Stillinger-Weber (force field) run on CdZn6Se3Te4 [R3m], under biaxial strain of +1% in the (0001) plane finished: energy difference ΔE with respect to the unstrained lattice = 1.908 meV/atom, mean in-plane stress σ∥ (positive = tensile) = 1.123 GPa
DFT (r2SCAN) run on La2O3 (lanthana) [P6/mmm], under biaxial strain of -2% in the (0001) plane finished: energy difference ΔE with respect to the unstrained lattice = 10.57 meV/atom, mean in-plane stress σ∥ (positive = tensile) = -3.571 GPa
PET-OMat-S (machine-learned potential) run on AgCuS (silver copper sulfide) [Cmcm], (001) in-plane biaxial strain of +3%, no out-of-plane cell relaxation finished: energy difference ΔE with respect to the unstrained lattice = 14.84 meV/atom, mean in-plane stress σ∥ (positive = tensile) = 3.801 GPa
MACE-MPA-0 (machine-learned potential) run on RhCo [R-3m], +3.6% biaxial strain in the (11-20) plane finished: energy difference ΔE with respect to the unstrained lattice = 42.29 meV/atom, mean in-plane stress σ∥ (positive = tensile) = 13.68 GPa
DFT (LDA) run on InGa4AlSb6 [Cm], -3% biaxial strain in the (001) plane finished: energy difference ΔE with respect to the unstrained lattice = 16.87 meV/atom, mean in-plane stress σ∥ (positive = tensile) = -3.225 GPa
MACE-MPA-0 (machine-learned potential) run on GePb3C3Sn [Pm], under biaxial strain of +1% in the (100) plane finished: energy difference ΔE with respect to the unstrained lattice = 1.817 meV/atom, mean in-plane stress σ∥ (positive = tensile) = 1.357 GPa
PET-OMat-S (machine-learned potential) run on Li2Ag2Sn2Sb3As [Fmm2], under biaxial strain of -1.6% in the (100) plane finished: energy difference ΔE with respect to the unstrained lattice = 2.686 meV/atom, mean in-plane stress σ∥ (positive = tensile) = -0.975 GPa
PET-OMAD-S (machine-learned potential) run on LaIrP [I4_1md], (110) in-plane biaxial strain of -2.25%, no out-of-plane cell relaxation finished: energy difference ΔE with respect to the unstrained lattice = 20.42 meV/atom, mean in-plane stress σ∥ (positive = tensile) = -7.703 GPa
CHGNet 0.3.0 (machine-learned potential) run on Cd5ZnS6 [P3m1], +0.5% biaxial strain in the (0001) plane finished: energy difference ΔE with respect to the unstrained lattice = 0.210 meV/atom, mean in-plane stress σ∥ (positive = tensile) = 0.265 GPa
MACE-MPA-0 (machine-learned potential) run on W3MoSi8 [C2/m], -1.5% strain applied along the [010] axis finished: energy difference ΔE with respect to the unstrained lattice = 4.194 meV/atom, σ (uniaxial, tension positive) = -6.603 GPa
GFN1-xTB (tight binding) run on WSSe, two-dimensional crystal, in-plane εxx = εyy = -1% finished: energy difference ΔE with respect to the unstrained lattice = 2.511 meV/atom, mean in-plane 2D stress (positive = tensile) = -1.352 N/m
PET-OMat-S (machine-learned potential) run on Ga2Al2Sb3P [P3m1], (0001) in-plane biaxial strain of +3%, no out-of-plane cell relaxation finished: energy difference ΔE with respect to the unstrained lattice = 18.65 meV/atom, mean in-plane stress σ∥ (positive = tensile) = 3.347 GPa
rigid-ion Morse (force field) run on GeSi3O8 [Cmmm], (001) in-plane biaxial strain of +1%, no out-of-plane cell relaxation finished: energy difference ΔE with respect to the unstrained lattice = 3.095 meV/atom, mean in-plane stress σ∥ (positive = tensile) = 5.548 GPa
PET-OMAD-S (machine-learned potential) run on GeSiN2O [Cc], under biaxial strain of +1.5% in the (010) plane finished: energy difference ΔE with respect to the unstrained lattice = 4.723 meV/atom, mean in-plane stress σ∥ (positive = tensile) = 3.864 GPa
Stillinger-Weber (force field) run on ZnCdHg2S2Te2 [P3m1], (0001) in-plane biaxial strain of +2%, no out-of-plane cell relaxation finished: energy difference ΔE with respect to the unstrained lattice = 8.398 meV/atom, mean in-plane stress σ∥ (positive = tensile) = 2.360 GPa
SevenNet-0 (machine-learned potential) run on La3TiAl2O9 [Cmmm], +1.6% biaxial strain in the (001) plane finished: energy difference ΔE with respect to the unstrained lattice = 4.846 meV/atom, mean in-plane stress σ∥ (positive = tensile) = 4.157 GPa
DFT (PBE) run on Na2TaNbO6 [P4/m], under biaxial strain of +2% in the (001) plane finished: energy difference ΔE with respect to the unstrained lattice = 7.499 meV/atom, mean in-plane stress σ∥ (positive = tensile) = 5.104 GPa
DFT (PBEsol) run on β-cristobalite silica [Fd-3m], under biaxial strain of +1% in the (111) plane finished: energy difference ΔE with respect to the unstrained lattice = 2.994 meV/atom, mean in-plane stress σ∥ (positive = tensile) = 2.773 GPa
DFT (PBE) run on Pb2CdAs2 [Cmc2_1], under +3% shear between [100] and [001] finished: energy difference ΔE with respect to the unstrained lattice = 0.908 meV/atom, stress in shear = 0.353 GPa
SevenNet-l3i5 (machine-learned potential) run on Sb2STe2, sheet, +1.5% biaxial strain in its plane finished: energy difference ΔE with respect to the unstrained lattice = 2.562 meV/atom, mean in-plane 2D stress (positive = tensile) = 0.887 N/m
PBEsol+U run on Cu2CdSnO4 [C2/m], under biaxial strain of +1% in the (001) plane finished: energy difference ΔE with respect to the unstrained lattice = 1.709 meV/atom, mean in-plane stress σ∥ (positive = tensile) = 2.100 GPa
DFT (PBEsol) run on TiCrC2 [R-3m], (0001) in-plane biaxial strain of +1.5%, no out-of-plane cell relaxation (remark: doubtful) finished: energy difference ΔE with respect to the unstrained lattice = 8.999 meV/atom
PET-OMat-S (machine-learned potential) run on Al4PAs3 [P-43m], -2% strain applied along the [001] axis finished: energy difference ΔE with respect to the unstrained lattice = 1.981 meV/atom, σ (uniaxial, tension positive) = -1.385 GPa
DFT (r2SCAN) run on Sn2ZnO3 [C2/m], under biaxial strain of +3% in the (001) plane (remark: doubtful) finished: energy difference ΔE with respect to the unstrained lattice = 12.76 meV/atom
PET-OMat-S (machine-learned potential) run on cassiterite (tin dioxide), -2% strain applied along the [001] axis finished: energy difference ΔE with respect to the unstrained lattice = 4.646 meV/atom, σ (uniaxial, tension positive) = -5.936 GPa
MACE-MPA-0 (machine-learned potential) run on In3GaSe4 [Cmmm], +3% strain applied along the [001] axis finished: energy difference ΔE with respect to the unstrained lattice = 3.006 meV/atom, σ (uniaxial, tension positive) = 1.278 GPa
PET-OMAD-S (machine-learned potential) run on Ir5B4 [P6_3/mmc], under biaxial strain of +2% in the (0001) plane finished: energy difference ΔE with respect to the unstrained lattice = 7.421 meV/atom, mean in-plane stress σ∥ (positive = tensile) = 5.856 GPa
rigid-ion Morse (force field) run on Li2GeO3 (lithium metagermanate) [Cmc2_1], (001) in-plane biaxial strain of -2.4%, no out-of-plane cell relaxation finished: energy difference ΔE with respect to the unstrained lattice = 6.398 meV/atom, mean in-plane stress σ∥ (positive = tensile) = -4.333 GPa
MACE-MPA-0 (machine-learned potential) run on CoFe [Imma], under biaxial strain of +1.6% in the (001) plane finished: energy difference ΔE with respect to the unstrained lattice = 7.012 meV/atom, mean in-plane stress σ∥ (positive = tensile) = 5.826 GPa
DFT (LDA) run on monoclinic cobalt monogermanide [C2/m], (001) in-plane biaxial strain of +2.4%, no out-of-plane cell relaxation (remark: doubtful) finished: energy difference ΔE with respect to the unstrained lattice = 18.11 meV/atom
MACE-MPA-0 (machine-learned potential) run on Li3Al2 [R-3m], +3.6% biaxial strain in the (11-20) plane finished: energy difference ΔE with respect to the unstrained lattice = 12.10 meV/atom, mean in-plane stress σ∥ (positive = tensile) = 3.084 GPa
rVV10 run on NbOBrI, two-dimensional crystal, in-plane εxx = εyy = +1.5% finished: energy difference ΔE with respect to the unstrained lattice = 3.799 meV/atom, mean in-plane 2D stress (positive = tensile) = 1.176 N/m